Formula, Space group, System, Functional, Remark, Result
trigonal Ga3Hg3I3Se2Te, P31m, -, rVV10, -, G_VRH 12.17 GPa; Hill-averaged Young's modulus 31.43 GPa; highest zone-center phonon frequency of the computed cell 237.9 cm⁻¹; mixing energy relative to HgGaTeI and HgGaSeI in the P3m1 structure -0.296 meV/atom; Hill-averaged Poisson ratio 0.291
orthorhombic CdSb2, Pna21, -, PET-OMAD-S (machine-learned potential), -, G_VRH 10.64 GPa; Hill-averaged Young's modulus 29.07 GPa; Hill-averaged Poisson ratio 0.366; aggregate compressional wave velocity VP 2.996 km s⁻¹; transverse acoustic velocity vT in polycrystalline form 1.377 km s⁻¹; θD from the mean sound velocity 141.1 K
cubic Al2La6NO, Fm-3m, -, PBEsol, -, G_VRH 42.82 GPa; Hill-averaged Young's modulus 107.3 GPa; elastic stiffness coefficient c11 141.7 GPa; elastic stiffness coefficient c12 37.97 GPa; elastic stiffness coefficient c44 37.68 GPa; Hill-averaged Poisson ratio 0.253
monoclinic Al3As3Ga2Sb2, Cm, -, PET-OMAD-S (machine-learned potential), -, G_VRH 33.24 GPa; Hill-averaged Young's modulus 83.84 GPa; highest zone-center phonon frequency of the computed cell 344.8 cm⁻¹; mixing energy relative to Al5Sb2As3 and Ga5Sb2As3 in the Cm structure -10.36 meV/atom; Hill-averaged Poisson ratio 0.261; empirically estimated Vickers hardness 5.019 GPa
orthorhombic GaSSe, Pmna, -, PET-MAD-S 1.6 (machine-learned potential), -, G_VRH 14.85 GPa; Hill-averaged Young's modulus 38.16 GPa; Hill-averaged Poisson ratio 0.285; aggregate compressional wave velocity VP 3.453 km s⁻¹; transverse acoustic velocity vT in polycrystalline form 1.893 km s⁻¹; θD from the mean sound velocity 217.4 K
LaPdZnGa2, I-4m2, -, PET-OMat-S (machine-learned potential), -, G_VRH 22.76 GPa; Hill-averaged Young's modulus 62.41 GPa; elastic stiffness coefficient c11 123.3 GPa; elastic stiffness coefficient c12 50.26 GPa; elastic stiffness coefficient c13 68.62 GPa; elastic stiffness coefficient c33 104.0 GPa
MgZrPdZn, F-43m, -, PET-OMat-S (machine-learned potential), -, G_VRH 40.97 GPa; Hill-averaged Young's modulus 108.5 GPa; elastic stiffness coefficient c11 135.1 GPa; elastic stiffness coefficient c12 86.29 GPa; elastic stiffness coefficient c44 57.96 GPa; Hill-averaged Poisson ratio 0.324
cubic HfZn3, Pm-3m, fixed NbZn3 cell, PET-OMAD-S (machine-learned potential), -, G_VRH 67.04 GPa; Hill-averaged Young's modulus 169.0 GPa; elastic stiffness coefficient c11 169.3 GPa; elastic stiffness coefficient c12 91.66 GPa; elastic stiffness coefficient c44 96.60 GPa; Hill-averaged Poisson ratio 0.260
trigonal zirconium tungstate (ZrW2O8), P-3m1, -, PET-OMat-S+D3(BJ) (machine-learned potential), doubtful: the cell is unstable against strain in DFT, G_VRH 7.46 GPa; Hill-averaged Young's modulus 21.01 GPa; elastic stiffness coefficient c11 96.43 GPa; elastic stiffness coefficient c12 64.91 GPa; elastic stiffness coefficient c13 25.27 GPa; elastic stiffness coefficient c33 25.61 GPa
tetragonal IrPtTaZn, I-4m2, -, PET-OMat-S (machine-learned potential), -, G_VRH 88.58 GPa; Hill-averaged Young's modulus 235.7 GPa; elastic stiffness coefficient c11 291.8 GPa; elastic stiffness coefficient c12 213.5 GPa; elastic stiffness coefficient c13 172.7 GPa; elastic stiffness coefficient c33 393.0 GPa
In3Ga2N4As, R3m, -, PET-OMAD-S (machine-learned potential), -, G_VRH 42.42 GPa; Hill-averaged Young's modulus 113.3 GPa; elastic stiffness coefficient c11 177.2 GPa; elastic stiffness coefficient c12 94.56 GPa; elastic stiffness coefficient c13 67.82 GPa; elastic stiffness coefficient c33 219.6 GPa
tetragonal GeN4Sc2Zn, I-4, -, MACE-MPA-0 (machine-learned potential), -, G_VRH 42.77 GPa; Hill-averaged Young's modulus 115.3 GPa; elastic stiffness coefficient c11 152.5 GPa; elastic stiffness coefficient c12 106.0 GPa; elastic stiffness coefficient c13 111.0 GPa; elastic stiffness coefficient c33 184.3 GPa
InGeSbI6, P312, -, SevenNet-0 (machine-learned potential), -, G_VRH 4.64 GPa; Hill-averaged Young's modulus 12.06 GPa; elastic stiffness coefficient c11 21.77 GPa; elastic stiffness coefficient c12 10.04 GPa; elastic stiffness coefficient c13 7.48 GPa; elastic stiffness coefficient c33 8.82 GPa
monoclinic HfSSe5Zr2, Cm, -, PET-OMAD-S+D3(BJ) (machine-learned potential), -, G_VRH 32.26 GPa; Hill-averaged Young's modulus 77.81 GPa; highest zone-center phonon frequency of the computed cell 303.5 cm⁻¹; mixing energy relative to Zr3SSe5 and Hf3SSe5 in the P31m structure 0.659 meV/atom; Hill-averaged Poisson ratio 0.206
K2SeO4, I4/mmm, -, PBEsol, -, G_VRH 35.62 GPa; Hill-averaged Young's modulus 87.87 GPa; elastic stiffness coefficient c11 148.5 GPa; elastic stiffness coefficient c12 33.24 GPa; elastic stiffness coefficient c13 19.09 GPa; elastic stiffness coefficient c33 80.12 GPa
NbAlCo4, F-43m, -, HSE06, doubtful, G_VRH 57.93 GPa; Hill-averaged Young's modulus 149.8 GPa; elastic stiffness coefficient c11 170.3 GPa; elastic stiffness coefficient c12 95.30 GPa; elastic stiffness coefficient c44 77.51 GPa; Hill-averaged Poisson ratio 0.292
orthorhombic FeMn4Ni3, Fmm2, -, MACE-MPA-0 (machine-learned potential), -, G_VRH 78.46 GPa; Hill-averaged Young's modulus 194.2 GPa; highest zone-center phonon frequency of the computed cell 249.4 cm⁻¹; mixing energy relative to MnFe and MnNi in the Pmmn structure 4.604 meV/atom; Hill-averaged Poisson ratio 0.238; aggregate compressional wave velocity VP 5.187 km s⁻¹
Sc6IrRuPt4, C2/m, -, PET-OMAD-S (machine-learned potential), -, G_VRH 26.80 GPa; Hill-averaged Young's modulus 75.69 GPa; highest zone-center phonon frequency of the computed cell 300.3 cm⁻¹; mixing energy relative to Sc3RuPt2 and Sc3IrPt2 in the P-3m1 structure -0.580 meV/atom; Hill-averaged Poisson ratio 0.412; aggregate compressional wave velocity VP 4.030 km s⁻¹
tetragonal As4Ga2HgSn, I-42m, -, PBEsol, -, G_VRH 31.31 GPa; Hill-averaged Young's modulus 80.24 GPa; elastic stiffness coefficient c11 88.91 GPa; elastic stiffness coefficient c12 47.10 GPa; elastic stiffness coefficient c13 47.31 GPa; elastic stiffness coefficient c33 89.34 GPa
PbBe3TeSSe2, Cm, -, PBEsol, -, G_VRH 23.30 GPa; Hill-averaged Young's modulus 61.83 GPa; Hill-averaged Poisson ratio 0.327; aggregate compressional wave velocity VP 4.082 km s⁻¹; transverse acoustic velocity vT in polycrystalline form 2.071 km s⁻¹
Ba3Zr2SnO9, P-3m1, -, PET-OMAD-S (machine-learned potential), -, G_VRH 90.54 GPa; Hill-averaged Young's modulus 226.6 GPa; elastic stiffness coefficient c11 269.6 GPa; elastic stiffness coefficient c12 90.16 GPa; elastic stiffness coefficient c13 96.12 GPa; elastic stiffness coefficient c33 263.6 GPa
tetragonal Fe4W, I4/mmm, -, PET-OMat-S (machine-learned potential), -, G_VRH 77.51 GPa; Hill-averaged Young's modulus 204.8 GPa; elastic stiffness coefficient c11 247.3 GPa; elastic stiffness coefficient c12 157.5 GPa; elastic stiffness coefficient c13 162.1 GPa; elastic stiffness coefficient c33 263.5 GPa
trigonal Al3AsInSb3, P3m1, -, PBEsol, -, G_VRH 25.79 GPa; Hill-averaged Young's modulus 66.61 GPa; elastic stiffness coefficient c11 89.06 GPa; elastic stiffness coefficient c12 38.93 GPa; elastic stiffness coefficient c13 28.34 GPa; elastic stiffness coefficient c33 109.8 GPa
cubic tin disulfide (SnS2), Fd-3m, -, PBEsol, -, G_VRH 27.13 GPa; Hill-averaged Young's modulus 66.75 GPa; elastic stiffness coefficient c11 66.34 GPa; elastic stiffness coefficient c12 28.71 GPa; elastic stiffness coefficient c44 34.67 GPa